Calculated properties

## orthorhombic VO5As (space group Pnma, No. 62)
r2SCAN results
magnetic moment: 0.00 μB per atom

## ScReC2 (space group R-3m)
r2SCAN results
magnetic moment: 0.00 μB per atom

## monoclinic CuLa2 (space group C2/m, No. 12)
r2SCAN results
volume: 29.1 Å^3/atom

## NaAlSi2S6 (space group Cc), temperature: 300
Boltzmann equation in r2SCAN results
average lattice thermal conductivity at 300 K (r2SCAN): 1.19 W/(m K)
lattice contribution to the thermal conductivity along the least conducting axis at 300 K, calculated by solving the BTE with the r²SCAN functional: 0.82 W/(m K)
ratio of maximum to minimum directional lattice thermal conductivity at 300 K from the Boltzmann transport equation with the r2SCAN functional: 1.87
average frequency-normalised phonon linewidth at 300 K (Boltzmann transport, r2SCAN): 3.2 %
fraction of the phonon thermal conductivity carried by interband tunneling at 300 K (r2SCAN BTE): 23 %